Computed values

## pair of neutral Fe and As atoms in vacuum, lowest electronic state found, relative to the separated-atom limit
scalar-relativistic MP2 results
remark: not checked against measurements; less sure, as one determinant describes the pair poorly
V(r = 1 Å): 102.3 eV

## gas-phase dissociative ionization e⁻ + Cp → C5H4⁺ (SMILES [C]1C=CC=C1) + H + 2 e⁻, parent molecule: cyclopentadienyl radical
PBE0-D3(BJ)//ωB97X-D3(BJ) results
remark: not checked against measurements
thermochemical threshold at 0 K: 13.20 eV

## gaseous GeCl(OEt), name: chloro(ethoxo)germanium
B2GP-PLYP-D3(BJ)//ωB97X-D3(BJ) results
remark: not checked against measurements
vertical ionisation energy (VIE): 10.16 eV
adiabatic ionization potential: 9.48 eV
electron affinity at the fixed neutral geometry: 0.39 eV
AEA: 0.76 eV
anion vertical detachment energy: 1.18 eV

## monoclinic ZrO2 (space group P2_1/c, #14), Ga_i, most stable configuration on the diffusion path
DFT-PBEsol results
remark: a rival form or path lies close; not checked against measurements
charge-state +3 relaxation volume, Fermi level pinned to the valence band edge: 7.0 Å3
Ω_rel for q = +3 with EF at the conduction-band minimum: 9.8 Å3

## wurtzite-type GaN with calcium substituted on 4.17% and zirconium on 4.17% of the cation sites, cell and ions relaxed to zero stress, single Ga44Ca2Zr2N48 SQS cell
r2SCAN+rVV10 results
remark: not checked against measurements
kt²: 2.9 %

## t-ZrO2:Y (P42/nmc) with 18.8% Y on the cation sublattice and 4.69% charge-compensating V_O on the O sublattice, cell and ions relaxed to zero stress, single Zr26Y6O61 SQS cell
r2SCAN+rVV10 results
remark: nearer to cubic than to tetragonal
min(apc, bpc, cpc): 5.139 Å
bpc (apc ≤ bpc ≤ cpc): 5.142 Å
length of the longest pseudocubic cell edge: 5.146 Å

## Si dangling bond (backed by two O and one Si) with added F near the interface of SiO2 on Si0.75Ge0.25(110) strained to Si, 1.4 Å from interface 1 on the amorphous SiO2 side
DFT-r2SCAN results
remark: one site in one model; the site was built around H, so may be tight; a lower structure may be missing; not checked against measurements
passivation reaction energy relative to F2 molecules, with the Fermi level at Si0.75Ge0.25 midgap (negative if exothermic): -5.83 eV
passivation reaction energy (negative if exothermic) from HF, releasing 1/2 H2 (Fermi level at mid-gap of Si0.75Ge0.25): -3.01 eV

## the gas-phase ligand exchange GeH4 + SiH3N(CH3)2 → GeH3N(CH3)2 + SiH4
PW6B95-D3(BJ)//ωB97X-D3(BJ) results
remark: not checked against measurements
enthalpy of activation at 298 K (singlet pathway, from separated reactants): 135.6 kJ/mol

## amorphous Al2O3 with 7.2 OH per nm², tetraisopropoxohafnium adsorbed, 2.22 nm² cell
transition-state theory on ωB97M-V//r2SCAN+rVV10 results
remark: not checked against measurements; includes a surface proton's move; one patch of a glass that a learned potential made; the slab has a lower form
molecular desorption activation energy from the local Arrhenius slope at 250 °C: 2.86 eV
150 °C rate constant for desorption as the intact molecule, as log10(k/s⁻¹): -11.3
250 °C rate constant for desorption as the intact molecule, as log10(k/s⁻¹): -4.8
350 °C rate constant for desorption as the intact molecule, as log10(k/s⁻¹): -0.4
450 °C rate constant for desorption as the intact molecule, as log10(k/s⁻¹): 2.8

## the reaction Ti(CH3)2* → Ti(CH3)* + CH3* on Al-terminated Al3Ti(110)
rev-vdW-DF2 results
length of the breaking Ti-C bond in the transition state: 3.77 Å
imaginary frequency of the transition state (magnitude, rigid slab): 29 cm-1
net Bader charge of the adsorbate at the transition state: -0.86 e
ΔZPE‡ (forward): -0.02 eV

## a-In–Ga–Zn–O with cation ratio In:Ga:Zn = 1:3:6, O atom (bonded to 1 Ga and 2 Zn; 2.98 Å from the defect) at an O vacancy holding one H (charge +1; as H on metal; the missing O was bonded to 1 Ga and 3 Zn; nearest metals Zn at 1.8 Å, Zn at 1.9 Å, Zn at 2.3 Å, Ga at 2.8 Å and Zn at 3.3 Å)
HSE06 on r2SCAN geometries results
remark: such values missed their lab check; a learned potential made the glass
oxygen-17 quadrupolar coupling C_Q: 6.03 MHz

## InGaZnO4 (amorphous, low density, 5.24 g/cm³), Zn atom (bonded to 4 O; 4.00 Å from the defect) at an O vacancy (charge 0; the missing O was bonded to 1 In, 1 Ga and 1 Zn; nearest metals Zn at 1.6 Å, Ga at 1.8 Å, In at 2.5 Å, Zn at 2.6 Å and In at 3.1 Å)
HSE06 on r2SCAN geometries results
remark: such values missed their lab check; a learned potential made the glass; the sign means little, as η is near 1
⁶⁷Zn quadrupolar coupling constant C_Q: -24.0 MHz

## polar orthorhombic (Pca21) ZrO2 with Gd on 12.5% of the cation sites and Nb on 12.5% of the cation sites, stress-free, one quasi-random Zr24Gd4Nb4O64 cell, single domain, axis 1 the long one and 3 along the polarization as counted from fluorite
DFT-r2SCAN results
remark: not checked against measurements
e33 piezoelectric coefficient: -2.72 C m⁻²
e31 piezoelectric coefficient: -3.63 C m⁻²
e32 piezoelectric coefficient: -2.90 C m⁻²
e15 piezoelectric coefficient: -0.47 C m⁻²
e24 piezoelectric coefficient: 0.84 C m⁻²

## Si(001)-(2×1):H with rebonded SB steps, reaction Si2H6(g) + H* → Si2H5* + H2(g) (exchange with a surface group; the molecule's Si atom gives one of its own H atoms to the leaving group, and takes the surface's) at a surface Si atom that is rebonded to a step, 4.73 nm² supercell
r2SCAN+rVV10 results
new Si-Si bond length in the product: 2.35 Å
Si-H bond length of the newly formed bond in the product: 1.49 Å

## c-BAs, O_i, neutral defects at 1e20 cm⁻³
r2SCAN + T-matrix and Boltzmann transport results
remark: this method missed its lab check; rough, as an atom is too loosely held to be harmonic
average rate of phonon scattering by defects at 1.5 THz from bond-stiffness changes alone: 0.072 ns⁻¹
average rate of phonon scattering by defects at 2 THz from bond-stiffness changes alone: 1.7 ns⁻¹
average rate of phonon scattering by defects at 3 THz from bond-stiffness changes alone: 12 ns⁻¹
average rate of phonon scattering by defects at 4 THz from bond-stiffness changes alone: 22 ns⁻¹
average rate of phonon scattering by defects at 6 THz from bond-stiffness changes alone: 38 ns⁻¹
average rate of phonon scattering by defects at 8 THz from bond-stiffness changes alone: 34 ns⁻¹

## α-GaN, (Sc_Ga + Va_Ga) complex, most stable configuration on the diffusion path
DFT-r2SCAN results
remark: a rival form or path lies close; not checked against measurements
lowest of the three principal elastic dipole components, charge -3, Fermi level pinned to the VBM (positive = lattice dilation): 8.9 eV
elastic dipole tensor, middle principal component, q = -3, EF at VBM, positive if the defect expands the lattice: 12.0 eV
largest eigenvalue of the defect force-dipole tensor at charge -3, with the Fermi level at the valence band edge (positive when the defect expands the lattice): 12.1 eV

## single H atom inserted into amorphous Ir45Ta55, not ZPE-corrected, lowest-energy site of one cell, surrounding Ta atoms at 1.90, 1.96, 2.09 and 2.11 Å
RPBE on rescaled r2SCAN geometries results
remark: the same calculation in r2SCAN missed its lab check on diffusion barriers; a learned potential made the glass
incorporation energy per atom at the most stable site (H2 gas reference): -0.20 eV

## Sn(NMe2)4 adsorbed on bare rutile SnO2(110), adsorbed without dissociation, 0.78/nm²
r2SCAN+rVV10 results
shortest interfacial N-Sn bond, adsorbate N to substrate Sn: 2.35 Å
maximum change in Sn–N bond length upon adsorption: 0.122 Å
maximum change in C–N bond length upon adsorption: 0.044 Å
maximum change in C–H bond length upon adsorption: -0.011 Å

## β-Ga2O3 (C2/m) with Si on 4.17% of the Ga sites (1.6×10²¹ cm⁻³), periodic array of neutral dopants, site beside 4 O, at the undoped r2SCAN lattice, site symmetry m, no spin-orbit coupling
HSE06 on r2SCAN geometries results
remark: this method missed its lab check
calculated ΔEg on doping (host-like band edges): -0.167 eV

## pristine W(100), one impact of a neutral 8 eV He atom, normally incident, aimed 1.27 Å from a top-layer W atom and 1.01 Å from one 1.5 Å deep, substrate temperature 0 K, depths relative to the highest substrate atom, negative above it
r2SCAN molecular dynamics results
remark: one trajectory, not a mean
kinetic energy of the substrate at t = 19.6 fs: 0.10 eV
kinetic energy of the substrate at t = 24.9 fs: 0.20 eV
kinetic energy of the substrate at t = 34.2 fs: 0.33 eV
kinetic energy of the substrate at t = 41.9 fs: 0.31 eV
kinetic energy of the substrate at t = 49 fs: 0.26 eV
kinetic energy of the substrate at t = 55.8 fs: 0.20 eV

## the Σ5 (430)/(100)[001] asymmetric tilt grain boundary in bcc Mo
RPBE results
remark: not checked against measurements
work of separation: 3.93 J m⁻²

## 4H-SiC, (Va_Si + F_i) complex, 4H polytype, charge -1, spin 1, on the hexagonal site of Si, about Cs symmetry, nucleus: Si with 4 C at 1.81 to 1.90 Å, 1.81 Å from the atom with the most spin, mean of 2 alike
r2SCAN on HSE06 geometries results
remark: the isotropic part lacks core polarization
²⁹Si a_iso: 12.8 MHz
²⁹Si dipolar hyperfine coupling T (A∥ = a_iso + 2T): 0.22 MHz

## Hf0.5Zr0.5O2:Ga (6.25 cat%) in the monoclinic P21/c phase with compensating V_O on 1.56% of sites, +1% biaxial strain relative to the polar phase's (001) plane, lowest-energy orientation for this phase, one Hf15Zr15Ga2O63 SQS cell
DFT (LDA) results
remark: not checked against measurements
energy above the polar Pca2_1 film: -35.6 meV per formula unit

## gas-phase DEA channel Cu(N2) + e⁻ → Cu⁻ + N2
ωB97M-V//ωB97X-D3(BJ) results
remark: not checked against measurements
thermochemical threshold at 0 K: -1.10 eV

## gas-phase ion-pair dissociation e⁻ + ZrCl3(NCO) → ZrCl2(NCO)⁺ + Cl⁻ + e⁻
r2SCAN-D4//ωB97X-D3(BJ) results
remark: not checked against measurements
thermochemical threshold at 0 K: 8.96 eV

## BaIn (space group Cmcm), r2SCAN structure, axes c < a < b
r2SCAN + Boltzmann transport with a constant relaxation time results
remark: this method missed its lab check on Hall coefficients for a constant mean free path; the mean Hall coefficient's sign depends on the scattering that is assumed
ordinary Hall coefficient R0 at 295 K in a weak field parallel to a (negative for electron-like carriers): -10.6 ×10⁻¹⁰ m³/C
weak-field ordinary Hall coefficient at 295 K with the magnetic field along the b axis: 1.32 ×10⁻¹⁰ m³/C
ordinary part of the weak-field Hall coefficient at 295 K for H//c (RH < 0 if electron-like): -19.5 ×10⁻¹⁰ m³/C
direction-averaged initial slope dρ_H/dB of the ordinary Hall resistivity at 295 K (negative if electron-like): -9.60 ×10⁻¹⁰ m³/C

## MeOH adsorbed on bare β-Mo2N(001), adsorbed without dissociation, 0.69/nm²
r2SCAN+rVV10 results
remark: the surface is metastable, as it has a lower form
Q_Bader(adsorbate), net: 0.00 e
work function shift upon adsorption: -0.49 eV

## TiCr2 (space group Fd-3m), r2SCAN structure
DFT-r2SCAN results
ρ₀λ figure of merit in the constant-mean-free-path approximation: 13.2 ×10⁻¹⁶ Ω m²

## hydroxylated anatase TiO2 (001) facet with 4.7 singly coordinated OH groups per nm², C atom (in C2F3O2; bonded to 2 O and C) of the adsorbed product of the step OH* + CF3COOH → O2CCF3* + H2O, coverage 0.78 × 10¹⁴ cm⁻²
HSE06 ΔSCF on r2SCAN+rVV10 geometries results
remark: not checked against measurements; the real surface's full reconstruction is left out; the product may have lower forms; less sure, as electrons probably drifted into a level that the hole pulls down
ΔEB(C 1s) relative to C coordinated by 2 O and one C in CF3COOH gas: -1.76 eV

## gaseous VH2, name: vanadium dihydride
ωB97X-D3(BJ) results
Hirshfeld charge on V: 0.41 e
Hirshfeld charge per H atom: -0.20 e
Hirshfeld spin density on V: 3.00
Hirshfeld Nα − Nβ for each H atom: 0.00

## reaction ZrBr2(g) → ZrBr(g) + Br(g)
r2SCAN-D4//ωB97X-D3(BJ) results
remark: not checked against measurements; a ground state's spin is unsure
dissociation energy at 0 K: 4.64 eV

## electron-impact polar dissociation of AsO gas to O⁻ + As⁺
B2GP-PLYP-D3(BJ)//ωB97X-D3(BJ) results
remark: not checked against measurements; an atom's spin-orbit lowering may be too small
thermochemical threshold at 0 K: 13.22 eV